Relaxed structures from a DFT study of these cases:
- H2 adsorbed on amorphous MoO3 with 4.1 OH per nm² (a model of molybdenum's native oxide), carrying the product of Mo(cht)(CO)3 → Mo(cht)(CO)2* + CO
- the reaction Mo(cht)(CO)2* + H2 → Mo(cht)(CO)(H2)* + CO on amorphous MoO3 with 4.1 OH per nm² (a model of molybdenum's native oxide), carrying the product of Mo(cht)(CO)3 → Mo(cht)(CO)2* + CO
- the reaction Mo(cht)(CO)2* + H2 → MoH(cht)(CO)2* + H* (with that H on an atom that held the fragment) on amorphous MoO3 with 4.1 OH per nm² (a model of molybdenum's native oxide), carrying the product of Mo(cht)(CO)3 → Mo(cht)(CO)2* + CO

They can include metastable forms and reference structures, such as a clean host or a free molecule. Learned potentials proposed many of the starting structures, and made any amorphous part.

A slab (C9H14Mo25O77), relaxed in r2SCAN+rVV10 with the first 43 atoms held:
125
Lattice="13 0 0 -6.5 11.2583 0 0 0 30" pbc="T T F"
O -2.151 4.494 6
O -0.95 9.185 7.229
O 8.567 1.091 7.396
Mo -2.117 4.834 7.626
O -1.539 6.527 7.747
O 6.435 5.624 7.984
O 9.152 5.327 8.115
O -0.499 4.087 8.322
O 10.257 3.019 8.43
O 5.813 8.746 8.506
O 2.169 2.164 8.592
O 3.189 4.625 8.637
Mo -1.074 8.255 8.609
O 0.763 7.199 8.722
Mo 8.963 1.84 8.828
O 2.924 8.847 8.979
O 7.749 3.328 9.081
Mo 7.602 5.463 9.164
O -2.623 8.65 9.317
O 4.824 2.537 9.488
Mo 2.947 3.269 9.6
O 0.022 9.267 9.84
O 9.829 0.616 9.915
O -0.38 1.605 9.937
O 7.693 7.056 9.885
Mo 1.635 8.255 9.87
Mo -0.291 3.282 9.985
O -5.095 9.765 10.029
O 7.378 1.193 10.089
Mo 6.277 8.704 10.109
O -2.503 11.09 10.23
Mo 6.331 2.698 10.397
O 1.331 3.843 10.587
O 6.424 4.612 10.554
O -1.199 6.78 10.633
O 5.244 7.024 10.683
O 5.21 9.742 10.908
Mo -3.538 9.984 10.949
O 9.081 5.018 10.977
O -1.529 3.874 11.064
O 2.178 7.141 11.236
O 3.85 4.557 11.278
O 2.118 9.838 11.312
O 3.042 2.056 11.475
Mo 9.043 0.248 11.633
O 9.102 2.448 11.716
Mo 4.913 5.758 11.887
O -2.707 8.589 11.986
O 5.975 2.426 12.05
Mo 9.671 4.045 12.287
Mo -1.505 7.233 12.255
O -4.091 10.895 12.348
O 7.136 8.258 12.434
O 10.346 0.182 12.672
O 7.576 0.518 12.848
O 0.157 7.749 12.769
O -2.132 5.748 12.947
O 0.888 2.069 13.116
O 6.11 5.146 13.08
O 3.906 6.684 13.084
Mo 2.804 1.703 13.16
Mo 1.983 7.107 13.187
O 11.147 3.135 13.496
O 4.548 0.734 13.626
O 8.606 4.394 13.624
O 3.35 3.111 13.897
O 1.485 5.649 13.88
Mo 6.301 1.13 14.001
Mo 7.121 8.351 14.166
Mo -0.486 2.366 14.314
O 2.228 8.297 14.406
O -1.903 7.962 14.459
O 6.566 2.763 14.648
O 5.747 9.292 14.743
O -4.394 9.062 14.813
Mo 6.687 4.734 14.92
O 7.15 6.707 14.935
H 2.965 9.589 14.941
O 2.215 0.756 14.972
O 12.038 0.821 14.976
H -2.13 10.778 15.151
O 6.577 0.12 15.323
O 3.406 10.373 15.375
O 0.097 3.385 15.57
O 5.273 4.871 15.78
H 1.682 5.938 16.028
Mo -2.597 8.313 15.98
O -2.42 10.389 15.996
H 8.541 6.64 16.061
O 8.009 4.467 16.304
H -0.775 4.631 16.314
Mo 4.948 10.488 16.337
O 10.349 2.973 16.366
O -3.557 6.604 16.443
H 1.414 8.243 16.436
Mo -4.321 11.079 16.485
O -6.072 10.691 16.683
O -1.382 5.277 16.756
Mo 9.746 4.496 16.928
H 10.767 1.512 17.057
C 1.659 6.25 17.067
O -1.3 8.018 17.197
C 1.463 7.616 17.317
O 10.964 0.612 17.443
O 4.846 9.172 17.376
O -3.921 9.251 17.407
O 2.501 0.932 17.699
H 1.696 4.231 17.707
H -4.695 8.804 17.766
C 1.677 5.259 18.056
Mo -0.41 6.466 18.267
H 0.809 9.318 18.381
C 1.098 8.283 18.525
O 9.59 4.36 18.599
C -0.474 4.632 19.194
C -2.032 6.867 19.343
C 2.134 5.557 19.469
H 3.104 6.064 19.468
O -0.535 3.622 19.713
C 0.849 7.748 19.794
H 2.245 4.623 20.017
O -2.926 7.163 19.997
C 1.054 6.398 20.118
H 0.375 8.402 20.517
H 0.692 6.083 21.09

A slab (C9H16Mo25O77), relaxed in r2SCAN+rVV10 with the first 43 atoms held:
127
Lattice="13 0 0 -6.5 11.2583 0 0 0 30" pbc="T T F"
O -2.151 4.494 6
O -0.95 9.185 7.229
O 8.567 1.091 7.396
Mo -2.117 4.834 7.626
O -1.539 6.527 7.747
O 6.435 5.624 7.984
O 9.152 5.327 8.115
O -0.499 4.087 8.322
O 10.257 3.019 8.43
O 5.813 8.746 8.506
O 2.169 2.164 8.592
O 3.189 4.625 8.637
Mo -1.074 8.255 8.609
O 0.763 7.199 8.722
Mo 8.963 1.84 8.828
O 2.924 8.847 8.979
O 7.749 3.328 9.081
Mo 7.602 5.463 9.164
O -2.623 8.65 9.317
O 4.824 2.537 9.488
Mo 2.947 3.269 9.6
O 0.022 9.267 9.84
O 9.829 0.616 9.915
O -0.38 1.605 9.937
O 7.693 7.056 9.885
Mo 1.635 8.255 9.87
Mo -0.291 3.282 9.985
O -5.095 9.765 10.029
O 7.378 1.193 10.089
Mo 6.277 8.704 10.109
O -2.503 11.09 10.23
Mo 6.331 2.698 10.397
O 1.331 3.843 10.587
O 6.424 4.612 10.554
O -1.199 6.78 10.633
O 5.244 7.024 10.683
O 5.21 9.742 10.908
Mo -3.538 9.984 10.949
O 9.081 5.018 10.977
O -1.529 3.874 11.064
O 2.178 7.141 11.236
O 3.85 4.557 11.278
O 2.118 9.838 11.312
O 3.022 2.062 11.455
Mo 9.043 0.249 11.634
O 9.106 2.44 11.706
Mo 4.902 5.767 11.894
O -2.716 8.578 11.988
O 6.004 2.443 12.057
Mo 9.675 4.04 12.28
Mo -1.511 7.226 12.257
O -4.103 10.895 12.34
O 7.157 8.271 12.445
O 10.339 0.165 12.681
O 0.151 7.773 12.748
O 7.589 0.516 12.892
O -2.121 5.721 12.933
Mo 2.793 1.702 13.14
O 0.871 2.014 13.121
O 6.108 5.167 13.082
O 3.892 6.694 13.086
Mo 1.981 7.177 13.189
O 4.568 0.787 13.485
O 11.131 3.092 13.502
O 8.601 4.371 13.615
O 3.304 3.119 13.887
Mo 6.266 1.142 13.974
O 1.48 5.771 13.982
Mo 7.201 8.343 14.177
Mo -0.502 2.312 14.315
O 2.248 8.442 14.324
O -1.883 7.875 14.455
O 6.528 2.767 14.639
O -4.311 9.074 14.789
O 5.828 9.256 14.808
Mo 6.714 4.736 14.915
O 7.253 6.688 14.926
O 2.345 0.71 14.956
O 12.055 0.764 14.984
H 3.04 9.596 15.008
O 6.418 0.129 15.348
O 0.106 3.322 15.569
O 3.502 10.296 15.552
O 5.309 4.923 15.783
H -1.431 10.722 15.887
Mo -2.503 8.226 16.01
H 1.704 5.346 16.124
H 8.62 6.57 16.079
O -2.276 10.243 16.095
O 8.027 4.412 16.295
H 1.627 7.696 16.252
O 10.345 2.875 16.39
H -0.756 4.486 16.359
O -3.475 6.501 16.448
Mo 5.089 10.45 16.423
Mo -4.163 11.007 16.449
O -5.931 10.701 16.67
O -1.351 5.131 16.822
Mo 9.756 4.409 16.947
H 10.866 1.466 17.111
C 1.71 5.775 17.12
C 1.618 7.171 17.2
O -1.172 7.874 17.179
O -3.9 9.12 17.367
O 11.131 0.592 17.518
O 5.062 9.155 17.496
H -4.716 8.669 17.615
O 2.706 0.849 17.66
H 1.59 3.851 17.988
H 6.692 7.237 18.071
H 1.142 9.041 18.063
C 1.65 4.91 18.218
Mo -0.338 6.312 18.284
H 7.286 6.841 18.287
C 1.329 8.005 18.325
O 9.57 4.289 18.617
C -1.933 6.852 19.339
C -0.547 4.58 19.367
C 2.118 5.329 19.595
H 3.128 5.747 19.556
C 1.039 7.648 19.646
O -0.688 3.642 19.995
O -2.822 7.205 19.971
C 1.108 6.327 20.125
H 2.144 4.457 20.248
H 0.638 8.426 20.285
H 0.725 6.166 21.127

A slab (C9H14Mo25O77), relaxed in r2SCAN+rVV10 with the first 43 atoms held:
125
Lattice="13 0 0 -6.5 11.2583 0 0 0 30" pbc="T T F"
O -2.151 4.494 6
O -0.95 9.185 7.229
O 8.567 1.091 7.396
Mo -2.117 4.834 7.626
O -1.539 6.527 7.747
O 6.435 5.624 7.984
O 9.152 5.327 8.115
O -0.499 4.087 8.322
O 10.257 3.019 8.43
O 5.813 8.746 8.506
O 2.169 2.164 8.592
O 3.189 4.625 8.637
Mo -1.074 8.255 8.609
O 0.763 7.199 8.722
Mo 8.963 1.84 8.828
O 2.924 8.847 8.979
O 7.749 3.328 9.081
Mo 7.602 5.463 9.164
O -2.623 8.65 9.317
O 4.824 2.537 9.488
Mo 2.947 3.269 9.6
O 0.022 9.267 9.84
O 9.829 0.616 9.915
O -0.38 1.605 9.937
O 7.693 7.056 9.885
Mo 1.635 8.255 9.87
Mo -0.291 3.282 9.985
O -5.095 9.765 10.029
O 7.378 1.193 10.089
Mo 6.277 8.704 10.109
O -2.503 11.09 10.23
Mo 6.331 2.698 10.397
O 1.331 3.843 10.587
O 6.424 4.612 10.554
O -1.199 6.78 10.633
O 5.244 7.024 10.683
O 5.21 9.742 10.908
Mo -3.538 9.984 10.949
O 9.081 5.018 10.977
O -1.529 3.874 11.064
O 2.178 7.141 11.236
O 3.85 4.557 11.278
O 2.118 9.838 11.312
O 3.043 2.057 11.475
Mo 9.039 0.25 11.63
O 9.097 2.45 11.714
Mo 4.909 5.761 11.889
O 5.973 2.427 12.05
O -2.712 8.586 11.984
Mo 9.67 4.045 12.287
Mo -1.506 7.233 12.255
O -4.09 10.895 12.348
O 7.132 8.263 12.441
O 10.338 0.186 12.675
O 7.569 0.518 12.842
O 0.154 7.76 12.761
O -2.126 5.743 12.946
O 0.889 2.067 13.117
O 6.108 5.151 13.079
O 3.904 6.691 13.085
Mo 2.805 1.702 13.16
Mo 1.989 7.147 13.187
O 11.139 3.123 13.498
O 4.549 0.734 13.627
O 8.605 4.396 13.623
O 3.347 3.112 13.898
O 1.488 5.718 13.938
Mo 6.302 1.133 14
Mo 7.121 8.355 14.173
Mo -0.486 2.362 14.313
O 2.24 8.387 14.352
O -1.905 7.953 14.452
O 6.567 2.767 14.645
O -4.392 9.062 14.819
O 5.747 9.294 14.755
Mo 6.686 4.737 14.92
O 7.152 6.708 14.938
H 2.965 9.641 14.94
O 2.221 0.752 14.972
O 12.049 0.82 14.986
H -2.123 10.768 15.137
O 6.582 0.125 15.323
O 3.417 10.401 15.406
O 0.091 3.387 15.568
O 5.27 4.874 15.777
Mo -2.585 8.305 15.978
O -2.407 10.38 15.985
H 1.665 5.629 16.111
H 8.548 6.64 16.063
O 8.004 4.47 16.305
H -0.785 4.603 16.341
H 1.502 7.97 16.315
O 10.331 2.958 16.399
O -3.55 6.601 16.447
Mo 4.963 10.492 16.358
Mo -4.306 11.072 16.483
O -6.056 10.684 16.692
O -1.388 5.249 16.787
Mo 9.735 4.49 16.946
H 10.782 1.512 17.085
C 1.654 6.028 17.121
C 1.511 7.418 17.246
O -1.273 7.999 17.175
O -3.895 9.247 17.41
O 4.858 9.171 17.391
O 10.997 0.616 17.471
O 2.521 0.925 17.697
H -4.661 8.798 17.782
H 1.605 4.073 17.927
C 1.626 5.127 18.189
H 0.952 9.238 18.159
Mo -0.416 6.445 18.285
C 1.182 8.204 18.392
O 9.561 4.37 18.617
C -0.573 4.687 19.331
C -2.033 6.935 19.326
C 2.07 5.522 19.581
H 3.063 5.981 19.559
C 0.897 7.793 19.699
O -0.678 3.731 19.939
O -2.934 7.268 19.952
C 1.02 6.462 20.136
H 2.128 4.632 20.207
H 0.458 8.532 20.359
H 0.638 6.253 21.129

A slab (C9H14Mo25O77), relaxed in r2SCAN+rVV10 with the first 43 atoms held:
125
Lattice="13 0 0 -6.5 11.2583 0 0 0 30" pbc="T T F"
O -2.15 4.494 6
O -0.95 9.185 7.228
O 8.567 1.091 7.396
Mo -2.117 4.834 7.626
O -1.539 6.527 7.747
O 6.435 5.624 7.984
O 9.152 5.327 8.115
O -0.499 4.086 8.322
O 10.257 3.019 8.43
O 5.812 8.746 8.506
O 2.169 2.164 8.592
O 3.189 4.625 8.637
Mo -1.074 8.255 8.609
O 0.763 7.199 8.722
Mo 8.962 1.84 8.828
O 2.924 8.847 8.979
O 7.749 3.328 9.081
Mo 7.602 5.463 9.164
O -2.623 8.65 9.317
O 4.824 2.537 9.488
Mo 2.947 3.269 9.6
O 0.022 9.267 9.84
O 9.829 0.616 9.915
O -0.38 1.605 9.936
O 7.693 7.056 9.885
Mo 1.635 8.255 9.87
Mo -0.29 3.282 9.985
O -5.095 9.765 10.029
O 7.378 1.193 10.089
Mo 6.277 8.704 10.109
O -2.503 11.09 10.23
Mo 6.331 2.698 10.397
O 1.331 3.843 10.587
O 6.424 4.612 10.554
O -1.199 6.78 10.633
O 5.244 7.024 10.683
O 5.21 9.742 10.908
Mo -3.538 9.984 10.949
O 9.081 5.018 10.977
O -1.529 3.874 11.064
O 2.178 7.141 11.236
O 3.85 4.557 11.278
O 2.118 9.838 11.312
O 3.046 2.058 11.472
Mo 9.036 0.25 11.627
O 9.094 2.453 11.714
Mo 4.913 5.757 11.889
O -2.711 8.587 11.983
O 5.975 2.429 12.051
Mo 9.672 4.046 12.285
Mo -1.504 7.238 12.253
O -4.092 10.892 12.348
O 7.136 8.258 12.412
O 10.34 0.193 12.666
O 7.567 0.517 12.842
O 0.16 7.747 12.769
O -2.135 5.761 12.954
O 0.866 2.016 13.067
O 6.095 5.129 13.089
O 3.9 6.68 13.086
Mo 2.794 1.696 13.154
Mo 1.971 7.073 13.189
O 11.139 3.128 13.497
O 4.54 0.755 13.623
O 8.61 4.398 13.625
O 1.463 5.589 13.818
O 3.295 3.115 13.903
Mo 6.297 1.132 13.995
Mo 7.115 8.353 14.144
Mo -0.498 2.304 14.272
O -1.888 8.032 14.456
O 2.186 8.197 14.476
O 6.578 2.759 14.652
O 5.733 9.278 14.719
O -4.4 9.063 14.791
O 11.997 0.767 14.927
Mo 6.699 4.728 14.928
O 7.147 6.704 14.91
O 2.199 0.749 14.961
H 2.922 9.519 14.972
H -2.082 10.813 15.234
O 6.557 0.11 15.312
O 3.37 10.325 15.355
O 0.119 3.286 15.54
O 5.298 4.862 15.811
H 1.708 6.061 15.892
H 8.534 6.652 15.905
Mo -2.615 8.339 15.967
O -2.427 10.407 16.048
H -0.789 4.539 16.098
O 8.039 4.467 16.301
O -3.571 6.625 16.309
Mo 4.914 10.462 16.315
O 10.381 2.98 16.429
O -1.334 5.311 16.405
Mo -4.352 11.09 16.487
O -6.1 10.694 16.662
Mo 9.806 4.564 16.842
H 1.534 8.295 16.807
C 1.859 6.177 16.961
H 10.762 1.506 17.064
H 1.782 4.098 17.153
O -1.39 7.829 17.227
O 4.832 9.14 17.345
O 10.934 0.583 17.413
O -3.954 9.257 17.392
C 1.726 7.484 17.503
O 2.45 0.96 17.69
C 1.939 5.006 17.73
H -4.731 8.801 17.735
Mo -0.185 6.401 17.862
O 9.777 4.645 18.521
H 3.782 4.559 18.556
C -0.096 4.665 18.808
C 1.645 7.74 18.887
C 2.777 4.783 18.951
H 1.34 8.754 19.123
O -0.165 3.692 19.418
H 2.471 3.848 19.432
C -0.434 6.973 19.711
C 2.898 5.844 19.983
C 2.39 7.079 19.959
O -0.67 7.226 20.809
H 2.525 7.696 20.84
H 3.445 5.547 20.872

A slab (C9H16Mo25O77), relaxed in r2SCAN+rVV10 with the first 43 atoms held:
127
Lattice="13 0 0 -6.5 11.2583 0 0 0 30" pbc="T T F"
O -2.151 4.494 6
O -0.95 9.185 7.229
O 8.567 1.091 7.396
Mo -2.117 4.834 7.626
O -1.539 6.527 7.747
O 6.435 5.624 7.984
O 9.152 5.327 8.115
O -0.499 4.087 8.322
O 10.257 3.019 8.43
O 5.813 8.746 8.506
O 2.169 2.164 8.592
O 3.189 4.625 8.637
Mo -1.074 8.255 8.609
O 0.763 7.199 8.722
Mo 8.963 1.84 8.828
O 2.924 8.847 8.979
O 7.749 3.328 9.081
Mo 7.602 5.463 9.164
O -2.623 8.65 9.317
O 4.824 2.537 9.488
Mo 2.947 3.269 9.6
O 0.022 9.267 9.84
O 9.829 0.616 9.915
O -0.38 1.605 9.937
O 7.693 7.056 9.885
Mo 1.635 8.255 9.87
Mo -0.291 3.282 9.985
O -5.095 9.765 10.029
O 7.378 1.193 10.089
Mo 6.277 8.704 10.109
O -2.503 11.09 10.23
Mo 6.331 2.698 10.397
O 1.331 3.843 10.587
O 6.424 4.612 10.554
O -1.199 6.78 10.633
O 5.244 7.024 10.683
O 5.21 9.742 10.908
Mo -3.538 9.984 10.949
O 9.081 5.018 10.977
O -1.529 3.874 11.064
O 2.178 7.141 11.236
O 3.85 4.557 11.278
O 2.118 9.838 11.312
O 3.042 2.056 11.476
Mo 9.04 0.249 11.63
O 9.098 2.449 11.714
Mo 4.91 5.761 11.889
O -2.712 8.585 11.984
O 5.974 2.427 12.05
Mo 9.671 4.045 12.287
Mo -1.506 7.233 12.255
O -4.09 10.895 12.349
O 7.13 8.263 12.441
O 10.34 0.183 12.674
O 7.571 0.517 12.843
O 0.155 7.76 12.761
O -2.126 5.743 12.946
O 0.89 2.068 13.119
O 6.108 5.15 13.079
O 3.904 6.691 13.085
Mo 2.806 1.703 13.161
Mo 1.989 7.145 13.187
O 11.14 3.125 13.499
O 4.55 0.734 13.627
O 8.606 4.395 13.623
O 3.349 3.112 13.898
O 1.488 5.715 13.935
Mo 6.302 1.132 14
Mo 7.119 8.355 14.173
Mo -0.486 2.365 14.316
O -1.905 7.953 14.449
O 2.24 8.383 14.355
O 6.568 2.766 14.645
O -4.392 9.062 14.818
O 5.748 9.296 14.756
Mo 6.686 4.736 14.92
O 7.149 6.709 14.938
H 2.966 9.639 14.943
O 2.222 0.753 14.974
O 12.048 0.823 14.988
H -2.12 10.77 15.142
O 6.58 0.124 15.323
O 3.416 10.401 15.407
O 0.091 3.39 15.57
O 5.27 4.872 15.777
Mo -2.589 8.305 15.973
O -2.408 10.38 15.988
H 1.665 5.651 16.11
H 8.545 6.64 16.063
O 8.004 4.47 16.305
H -0.785 4.608 16.343
H 1.497 7.99 16.323
O 10.332 2.961 16.401
O -3.552 6.602 16.445
Mo 4.963 10.493 16.36
Mo -4.306 11.074 16.485
O -6.056 10.687 16.693
O -1.389 5.254 16.789
Mo 9.735 4.492 16.948
H 10.781 1.513 17.087
C 1.653 6.045 17.121
O -1.276 8.005 17.174
C 1.508 7.434 17.253
O -3.895 9.248 17.41
O 4.859 9.173 17.392
O 10.996 0.617 17.473
O 2.521 0.928 17.699
H -4.66 8.801 17.788
H 1.604 4.087 17.92
C 1.624 5.14 18.186
H 0.942 9.249 18.174
Mo -0.418 6.454 18.284
C 1.176 8.215 18.402
O 9.561 4.374 18.618
H -1.446 10.11 18.807
C -0.57 4.692 19.327
C -2.035 6.941 19.329
H -1.331 10.604 19.351
C 2.07 5.53 19.579
H 3.062 5.991 19.558
C 0.892 7.798 19.706
O -0.675 3.732 19.928
O -2.94 7.27 19.952
C 1.019 6.466 20.139
H 2.13 4.638 20.201
H 0.448 8.533 20.367
H 0.636 6.252 21.131

A slab (C9H14Mo25O77), relaxed in r2SCAN+rVV10 with the first 43 atoms held:
125
Lattice="13 0 0 -6.5 11.2583 0 0 0 30" pbc="T T F"
O -2.15 4.494 6
O -0.95 9.185 7.228
O 8.567 1.091 7.396
Mo -2.117 4.834 7.626
O -1.539 6.527 7.747
O 6.435 5.624 7.984
O 9.152 5.327 8.115
O -0.499 4.086 8.322
O 10.257 3.019 8.43
O 5.812 8.746 8.506
O 2.169 2.164 8.592
O 3.189 4.625 8.637
Mo -1.074 8.255 8.609
O 0.763 7.199 8.722
Mo 8.962 1.84 8.828
O 2.924 8.847 8.979
O 7.749 3.328 9.081
Mo 7.602 5.463 9.164
O -2.623 8.65 9.317
O 4.824 2.537 9.488
Mo 2.947 3.269 9.6
O 0.022 9.267 9.84
O 9.829 0.616 9.915
O -0.38 1.605 9.936
O 7.693 7.056 9.885
Mo 1.635 8.255 9.87
Mo -0.29 3.282 9.985
O -5.095 9.765 10.029
O 7.378 1.193 10.089
Mo 6.277 8.704 10.109
O -2.503 11.09 10.23
Mo 6.331 2.698 10.397
O 1.331 3.843 10.587
O 6.424 4.612 10.554
O -1.199 6.78 10.633
O 5.244 7.024 10.683
O 5.21 9.742 10.908
Mo -3.538 9.984 10.949
O 9.081 5.018 10.977
O -1.529 3.874 11.064
O 2.178 7.141 11.236
O 3.85 4.557 11.278
O 2.118 9.838 11.312
O 3.054 2.056 11.47
Mo 9.036 0.25 11.627
O 9.088 2.456 11.712
Mo 4.909 5.761 11.89
O -2.721 8.579 11.975
O 5.975 2.429 12.051
Mo 9.671 4.045 12.285
Mo -1.506 7.236 12.253
O 7.117 8.273 12.428
O -4.086 10.892 12.351
O 10.338 0.193 12.669
O 7.567 0.518 12.841
O 0.157 7.754 12.761
O 0.872 2.013 13.049
O -2.127 5.753 12.953
O 6.096 5.136 13.089
O 3.903 6.693 13.085
Mo 2.8 1.696 13.151
Mo 1.987 7.144 13.196
O 11.134 3.11 13.482
O 4.546 0.756 13.63
O 8.614 4.403 13.629
O 3.293 3.119 13.898
Mo 6.303 1.139 13.998
O 1.494 5.727 13.976
Mo 7.102 8.367 14.16
Mo -0.488 2.309 14.256
O -1.899 8.033 14.431
O 2.224 8.37 14.379
O 6.583 2.768 14.65
O -4.41 9.076 14.802
O 5.724 9.289 14.75
O 12.035 0.78 14.948
Mo 6.7 4.737 14.928
O 7.142 6.712 14.917
O 2.203 0.757 14.96
H 2.934 9.638 14.974
H -2.095 10.81 15.186
O 6.572 0.123 15.317
O 3.389 10.413 15.408
O 0.13 3.326 15.494
O 5.297 4.867 15.811
H 8.528 6.675 15.914
H -0.805 4.567 15.991
H 1.834 6.917 15.982
Mo -2.6 8.344 15.956
O -2.41 10.411 16.017
O 8.039 4.476 16.306
O -1.345 5.335 16.319
O -3.574 6.643 16.312
O 10.393 2.996 16.4
Mo 4.941 10.501 16.357
Mo -4.327 11.096 16.486
H 2.111 4.666 16.612
O -6.073 10.7 16.687
Mo 9.812 4.576 16.82
C 1.927 6.707 17.042
H 10.814 1.544 17.091
O -1.351 7.83 17.178
C 2.131 5.374 17.438
O 4.839 9.174 17.381
O -3.913 9.268 17.397
O 10.993 0.631 17.459
H 1.324 8.724 17.474
O 2.5 0.961 17.685
Mo -0.149 6.347 17.763
H -4.684 8.812 17.752
C 1.602 7.775 17.92
H 4.004 4.97 18.239
C 0.156 4.497 18.392
O 9.821 4.654 18.499
C 2.964 4.907 18.595
H 2.801 3.834 18.747
O 0.215 3.429 18.812
C 1.44 7.601 19.302
C -0.642 6.484 19.642
H 0.988 8.452 19.802
C 2.86 5.6 19.904
C 2.184 6.716 20.197
H 3.378 5.105 20.719
O -0.998 6.476 20.736
H 2.168 7.034 21.234

A slab (C9H16Mo25O77), relaxed in r2SCAN+rVV10 with the first 43 atoms held:
127
Lattice="13 0 0 -6.5 11.2583 0 0 0 30" pbc="T T F"
O -2.151 4.494 6
O -0.95 9.185 7.229
O 8.567 1.091 7.396
Mo -2.117 4.834 7.626
O -1.539 6.527 7.747
O 6.435 5.624 7.984
O 9.152 5.327 8.115
O -0.499 4.087 8.322
O 10.257 3.019 8.43
O 5.813 8.746 8.506
O 2.169 2.164 8.592
O 3.189 4.625 8.637
Mo -1.074 8.255 8.609
O 0.763 7.199 8.722
Mo 8.963 1.84 8.828
O 2.924 8.847 8.979
O 7.749 3.328 9.081
Mo 7.602 5.463 9.164
O -2.623 8.65 9.317
O 4.824 2.537 9.488
Mo 2.947 3.269 9.6
O 0.022 9.267 9.84
O 9.829 0.616 9.915
O -0.38 1.605 9.937
O 7.693 7.056 9.885
Mo 1.635 8.255 9.87
Mo -0.291 3.282 9.985
O -5.095 9.765 10.029
O 7.378 1.193 10.089
Mo 6.277 8.704 10.109
O -2.503 11.09 10.23
Mo 6.331 2.698 10.397
O 1.331 3.843 10.587
O 6.424 4.612 10.554
O -1.199 6.78 10.633
O 5.244 7.024 10.683
O 5.21 9.742 10.908
Mo -3.538 9.984 10.949
O 9.081 5.018 10.977
O -1.529 3.874 11.064
O 2.178 7.141 11.236
O 3.85 4.557 11.278
O 2.118 9.838 11.312
O 3.044 2.056 11.475
Mo 9.042 0.249 11.632
O 9.1 2.449 11.715
Mo 4.907 5.763 11.89
O -2.716 8.582 11.981
O 5.974 2.427 12.05
Mo 9.671 4.046 12.287
Mo -1.506 7.233 12.254
O -4.088 10.895 12.35
O 7.127 8.269 12.447
O 10.34 0.181 12.677
O 7.573 0.519 12.845
O 0.154 7.768 12.755
O -2.121 5.74 12.945
O 0.892 2.068 13.118
O 6.107 5.155 13.081
O 3.903 6.697 13.085
Mo 2.808 1.703 13.161
Mo 1.994 7.174 13.188
O 11.138 3.119 13.502
O 4.553 0.735 13.63
O 8.605 4.398 13.621
O 3.349 3.113 13.897
Mo 6.306 1.136 14.002
O 1.492 5.769 13.982
Mo 7.119 8.359 14.179
Mo -0.484 2.363 14.315
O 2.249 8.446 14.317
O -1.909 7.951 14.438
O 6.571 2.77 14.645
O -4.391 9.066 14.822
O 5.747 9.298 14.767
Mo 6.69 4.741 14.921
O 7.153 6.712 14.94
H 2.968 9.674 14.943
O 2.225 0.753 14.973
O 12.057 0.822 14.995
H -2.123 10.77 15.122
O 6.587 0.13 15.326
O 3.423 10.419 15.432
O 0.09 3.392 15.567
O 5.274 4.874 15.778
Mo -2.577 8.306 15.969
O -2.398 10.381 15.974
H 8.555 6.645 16.066
H 1.655 5.475 16.153
H 1.554 7.827 16.234
O 8.01 4.477 16.305
O 10.329 2.957 16.427
H -0.785 4.598 16.357
O -3.543 6.607 16.448
Mo 4.974 10.498 16.376
Mo -4.295 11.073 16.484
O -6.044 10.684 16.7
O -1.386 5.245 16.805
Mo 9.736 4.495 16.96
H 10.794 1.518 17.107
C 1.658 5.924 17.141
O -1.249 8.001 17.148
C 1.546 7.322 17.192
O 4.869 9.176 17.407
O -3.872 9.251 17.41
O 11.02 0.623 17.492
O 2.537 0.927 17.695
H -4.629 8.802 17.801
H 1.563 4.016 18.045
H 1.046 9.204 18.013
C 1.609 5.08 18.253
Mo -0.405 6.457 18.284
C 1.244 8.175 18.296
H -1.174 10.478 18.455
O 9.551 4.392 18.631
H -1.117 10.751 19.145
C -2.008 7.004 19.316
C -0.612 4.751 19.402
C 2.055 5.534 19.626
H 3.06 5.965 19.588
C 0.945 7.839 19.621
O -2.908 7.359 19.932
O -0.742 3.83 20.058
C 1.028 6.528 20.127
H 0.527 8.625 20.24
H 2.087 4.676 20.296
H 0.64 6.383 21.129
